First-principles data

Formula	Space group	Case	Functional	Remark	Result
TiN (titanium nitride)	Fm$\bar{3}$m, no. 225	C at an interstitial site (C$_\text{i}$), stablest configuration, C reservoir: diamond	RPBE on rescaled r2SCAN geometries	not checked against measurements	solution energy without ZPE correction 5.29 eV
W interstitial in a-Zr$_2$Al$_2$O$_7$	-	charge +2, Fermi level at the gap centre, ⟨lowest-energy site⟩ averaged over the simulation cells	PBEsol on r2SCAN geometries	not checked against measurements; a learned potential made the glass	E$_{sol}$ (ref. bulk W) 2.41 eV; solution energy relative to a free W atom -6.73 eV
niobium nitride (NbN)	#187	Ag on the N site	RPBE on r2SCAN geometries	not checked against measurements	heat of solution of silver (references: bulk Ag, N$_2$) 10.65 eV
MoN (molybdenum nitride)	Pnma, no. 62	Ir at an interstitial site (Ir$_\text{i}$)	r2SCAN	not checked against measurements; the perfect host can distort, which makes this less sure	solution energy of Ir relative to bulk Ir 8.50 eV